{"compound": "TiV3", "space_group": "No. 225", "method": "PBEsol+DMFT", "long-time d-shell moment in the paramagnet (maximum over sites) [Bohr magnetons]": 0.602, "maximum short-time (τ = 0) d-shell moment [Bohr magnetons]": 2.027, "quasi-particle mass in units of the bare band mass": 1.427}
{"compound": "MnPd2O6", "space_group": "P-31m", "method": "PBEsol+DMFT", "long-time d-shell moment in the paramagnet (maximum over sites) [Bohr magnetons]": 2.940, "maximum short-time (τ = 0) d-shell moment [Bohr magnetons]": 3.137}
{"compound": "FeAl", "space_group": "No. 63", "method": "PBEsol+DMFT", "long-time d-shell moment in the paramagnet (maximum over sites) [Bohr magnetons]": 1.309, "maximum short-time (τ = 0) d-shell moment [Bohr magnetons]": 2.054, "quasi-particle mass in units of the bare band mass": 3.199}
{"compound": "L10 MnPd", "system": "+3% uniaxial deformation along [001]", "method": "PBEsol+DMFT", "long-time d-shell moment in the paramagnet (maximum over sites) [Bohr magnetons]": 3.961, "maximum short-time (τ = 0) d-shell moment [Bohr magnetons]": 4.045}
{"compound": "Ti2CoIn", "space_group": "No. 216", "method": "PBEsol+DMFT", "long-time d-shell moment in the paramagnet (maximum over sites) [Bohr magnetons]": 1.143, "maximum short-time (τ = 0) d-shell moment [Bohr magnetons]": 1.913, "quasi-particle mass in units of the bare band mass": 1.955}
{"compound": "ilmenite-type ZnMnO3", "method": "PBEsol+DMFT", "long-time d-shell moment in the paramagnet (maximum over sites) [Bohr magnetons]": 2.949, "maximum short-time (τ = 0) d-shell moment [Bohr magnetons]": 3.145}
{"compound": "Na2PdO3", "space_group": "C2/m", "method": "PBEsol+DMFT", "long-time d-shell moment in the paramagnet (maximum over sites) [Bohr magnetons]": 0.030, "maximum short-time (τ = 0) d-shell moment [Bohr magnetons]": 1.111}
{"compound": "MgNi3S4", "space_group": "No. 215", "method": "PBEsol+DMFT", "long-time d-shell moment in the paramagnet (maximum over sites) [Bohr magnetons]": 0.204, "maximum short-time (τ = 0) d-shell moment [Bohr magnetons]": 1.109, "quasi-particle mass in units of the bare band mass": 1.508}
{"compound": "TiSn2O6", "space_group": "No. 162", "method": "PBEsol+DMFT", "long-time d-shell moment in the paramagnet (maximum over sites) [Bohr magnetons]": 0.021, "maximum short-time (τ = 0) d-shell moment [Bohr magnetons]": 1.132}
{"compound": "Fe5Ge", "space_group": "No. 164", "method": "PBEsol+DMFT", "long-time d-shell moment in the paramagnet (maximum over sites) [Bohr magnetons]": 2.353, "maximum short-time (τ = 0) d-shell moment [Bohr magnetons]": 2.628}
{"compound": "ThCr2Si2-type LaCo2P2", "method": "PBEsol+DMFT", "long-time d-shell moment in the paramagnet (maximum over sites) [Bohr magnetons]": 0.348, "maximum short-time (τ = 0) d-shell moment [Bohr magnetons]": 1.411, "quasi-particle mass in units of the bare band mass": 1.568}
{"compound": "CoPtF6", "space_group": "R-3", "system": "+0.8% biaxial strain in the (10-10) plane", "method": "PBEsol+DMFT", "long-time d-shell moment in the paramagnet (maximum over sites) [Bohr magnetons]": 2.923, "maximum short-time (τ = 0) d-shell moment [Bohr magnetons]": 2.939}
{"compound": "A15 Nb3Si", "space_group": "No. 223", "method": "PBEsol+DMFT", "long-time d-shell moment in the paramagnet (maximum over sites) [Bohr magnetons]": 0.144, "maximum short-time (τ = 0) d-shell moment [Bohr magnetons]": 1.727, "quasi-particle mass in units of the bare band mass": 1.113}
{"compound": "MnFe2Pt", "space_group": "No. 166", "system": "in the unit cell of MnFe2Ni", "method": "PBEsol+DMFT", "long-time d-shell moment in the paramagnet (maximum over sites) [Bohr magnetons]": 2.048, "maximum short-time (τ = 0) d-shell moment [Bohr magnetons]": 2.829, "quasi-particle mass in units of the bare band mass": 3.654}
{"compound": "Ni2PtPd", "space_group": "No. 123", "method": "PBEsol+DMFT", "long-time d-shell moment in the paramagnet (maximum over sites) [Bohr magnetons]": 0.437, "maximum short-time (τ = 0) d-shell moment [Bohr magnetons]": 1.065, "quasi-particle mass in units of the bare band mass": 1.973}
{"compound": "Mn3Co4Ge", "space_group": "No. 139", "system": "(100) in-plane biaxial strain of -0.8%", "method": "PBEsol+DMFT", "long-time d-shell moment in the paramagnet (maximum over sites) [Bohr magnetons]": 3.339, "maximum short-time (τ = 0) d-shell moment [Bohr magnetons]": 3.534}
{"compound": "Sr2MnO3", "space_group": "C2/m", "method": "PBEsol+DMFT", "long-time d-shell moment in the paramagnet (maximum over sites) [Bohr magnetons]": 4.569, "maximum short-time (τ = 0) d-shell moment [Bohr magnetons]": 4.613}
{"compound": "CoNi2Ga", "space_group": "No. 123", "method": "PBEsol+DMFT", "long-time d-shell moment in the paramagnet (maximum over sites) [Bohr magnetons]": 1.165, "maximum short-time (τ = 0) d-shell moment [Bohr magnetons]": 1.666, "quasi-particle mass in units of the bare band mass": 3.031}
{"compound": "MgTi2Au3", "space_group": "No. 123", "method": "PBEsol+DMFT", "long-time d-shell moment in the paramagnet (maximum over sites) [Bohr magnetons]": 0.527, "maximum short-time (τ = 0) d-shell moment [Bohr magnetons]": 1.714, "quasi-particle mass in units of the bare band mass": 1.474}
{"compound": "HfTi3CN3", "space_group": "No. 221", "method": "PBEsol+DMFT", "long-time d-shell moment in the paramagnet (maximum over sites) [Bohr magnetons]": 0.082, "maximum short-time (τ = 0) d-shell moment [Bohr magnetons]": 1.455, "quasi-particle mass in units of the bare band mass": 1.142}
{"compound": "Hf3V2CN4", "space_group": "P3m1", "method": "PBEsol+DMFT", "long-time d-shell moment in the paramagnet (maximum over sites) [Bohr magnetons]": 0.281, "maximum short-time (τ = 0) d-shell moment [Bohr magnetons]": 1.721, "quasi-particle mass in units of the bare band mass": 1.151}
{"compound": "RhAl7", "space_group": "P4/mmm", "method": "PBEsol+DMFT", "long-time d-shell moment in the paramagnet (maximum over sites) [Bohr magnetons]": 0.032, "maximum short-time (τ = 0) d-shell moment [Bohr magnetons]": 1.122, "quasi-particle mass in units of the bare band mass": 1.014}
{"compound": "CaRhP", "space_group": "P63/mmc", "system": "on the lattice of CaAuP", "method": "PBEsol+DMFT", "long-time d-shell moment in the paramagnet (maximum over sites) [Bohr magnetons]": 0.105, "maximum short-time (τ = 0) d-shell moment [Bohr magnetons]": 1.152, "quasi-particle mass in units of the bare band mass": 1.119}
{"compound": "YRh2Sn", "space_group": "No. 139", "method": "PBEsol+DMFT", "long-time d-shell moment in the paramagnet (maximum over sites) [Bohr magnetons]": 0.000, "maximum short-time (τ = 0) d-shell moment [Bohr magnetons]": 1.171, "quasi-particle mass in units of the bare band mass": 1.082}